Calculated properties

Q³ α-cristobalite SiO2(101) surface (4.9 SiOH nm⁻²), band of the O-H stretch of OH bonded to Si (one mode per cell) at the reacting site after the step O-SiMe3* + SiH2Cl2 → O-SiH2Cl* + SiMe3Cl (earlier: SiMe3(NMe2) binds at O-H and loses NMe2 as HNMe2), in-plane cell area of 1.6 nm² by GGA-PBEsol (remark: the product may have lower forms) -> average interatomic distance in the bonds that stretch 0.971 Å
hydroxylated α-Al2O3(0001) with a bridging OH density of 15.3 nm⁻², band of the O-H stretch of weakly hydrogen-bonded OH bonded to two Al (the lower in wavenumber of 2 such; one mode per cell) at the reacting site before the step O-H* + O-SiMe2(NMe2)* → (O)2SiMe2* + HNMe2 (earlier: SiMe2(NMe2)2 binds at O-H and loses NMe2 as HNMe2), in-plane cell area of 1.4 nm² by GGA-PBEsol -> average interatomic distance in the bonds that stretch 0.969 Å
Ge(111):H with one H on every atop site, band of the Ge-H stretch of GeH bonded to three Ge (4 modes per cell) at the reacting site after the step Ge-H* + Hf(NMe2)4 → Ge-Hf(NMe2)3* + HNMe2, in-plane cell area of 1.2 nm² by r2SCAN+rVV10 (remark: the product may have lower forms) -> average interatomic distance in the bonds that stretch 1.549 Å, axial component of the bond's Cartesian interatomic force constant 14.3 eV/Å²
hydroxylated m-HfO2(-111) with 2.3 terminal and 2.3 bridging OH groups per nm², band of the Hf-O stretch of OH bonded to two Hf (the lower in wavenumber of 2 such; one mode per cell) at the reacting site before the step O-H* + O-HfCl3* → (O)2HfCl2* + HCl (earlier: HfCl4 binds at O-H and loses Cl as HCl), in-plane cell area of 1.3 nm² by rev-vdW-DF2 -> average interatomic distance in the bonds that stretch 2.159 Å
β-Si3N4(0001) with 6.0 NH2 and 6.0 NH per nm², band of the N-H stretch of hydrogen-bonded NH bonded to two Si (the lower in wavenumber of 2 such; one mode per cell) at the reacting site after the step N-H* + SiCl4 → N-SiCl3* + HCl, 1.5 nm² cell by rev-vdW-DF2 (remark: the product may have lower forms) -> average interatomic distance in the bonds that stretch 1.055 Å
a-InGaZnO4 with 6.9 surface OH sites per nm², band of the O-H stretch of hydrogen-bonded OH bonded to Ga and In (one mode per cell) at the reacting site after the step O-GaMe2* + H2O → O-GaMe(OH)* + CH4 (earlier: GaMe3 binds at O-H and loses Me as CH4), in-plane cell area of 1.2 nm² by r2SCAN+rVV10 (remark: one small patch, and a learned potential made the glass; the product may have lower forms) -> average interatomic distance in the bonds that stretch 0.979 Å, axial component of the bond's Cartesian interatomic force constant 42.1 eV/Å², H···O H-bond distance 1.92 Å
Si(100)-(2×1) with the dangling bond of each dimer atom saturated by H, band of the symmetric N-C stretch of CH3 bonded to N (mixed with the rock of CH3 bonded to N; one mode per cell) at the reacting site after the step Si-H* + Mo(NtBu)2(NMe2)2 → Si-Mo(NtBu)2(NMe2)* + HNMe2, in-plane cell area of 1.2 nm² by r2SCAN+rVV10 (remark: the product may have lower forms) -> average interatomic distance in the bonds that stretch 1.454 Å, axial component of the bond's Cartesian interatomic force constant 19.3 eV/Å², contribution of the assigned motion to the band 70 %
H/Si0.5Ge0.5(100)-(2×1) with two H per dimer (one on each atom), band of the symmetric C-H stretch of CH3 bonded to N (2 modes per cell) at the reacting site after the step Si-H* + Hf(NEtMe)4 → Si-Hf(NEtMe)3* + HNEtMe, in-plane cell area of 1.2 nm² by GGA-PBEsol (remark: one random arrangement of the alloy; the product may have lower forms) -> average interatomic distance in the bonds that stretch 1.114 Å